First-principles data

HSE06-D3(BJ)//r²SCAN+rVV10 with a ωB97M-V cluster correction predicts that the etch step (*CH2)SiF2(CH3) + HF(g) → *CH3 + SiF3(CH3)(g) (HF breaking the last Si-C back bond) on single-silanol-terminated (101) surface of α-cristobalite SiO₂ with a hydroxyl density of 4.9 nm⁻² (in-plane cell area of 1.63 nm²) (remark: r2SCAN+rVV10 missed its lab check on barriers) has an energy barrier from the adsorbed reactants to the transition state of 2.01 eV, a transition-state energy relative to the separated reactants of 1.41 eV and a ΔE‡_rev (adsorbed products → TS) of 2.88 eV.
rev-vdW-DF2//r²SCAN+rVV10 gives the reaction AsH2C(CH3)3(g) → AsHC(CH3)3* + H* (dissociative adsorption) at two neighbouring atoms of a step's edge (bare Si and bare Si) on Si(001)-(2×1):H surface with SB steps of the nonrebonded type, bare only at the reaction site (surface supercell of 4.73 nm²) (remark: r2SCAN+rVV10 missed its lab check on barriers; a spin crossing wasn't calculated) an activation barrier from the adsorbed state of 0.11 eV, a transition-state energy relative to the separated reactants of -1.03 eV and a ΔE‡_rev (referenced to an intermediate) of 1.57 eV.